{"compound": "a-InGaZnO4 model prepared by cooling at 270 K/ps", "system": "O atom (bonded to 3 In at 2.06 to 2.12 Å), defect-free, quenched sample 6", "method": "LAK on r2SCAN geometries", "remark": "such values missed their lab check; a learned potential made the glass", "C_Q(¹⁷O) [MHz]": 3.69}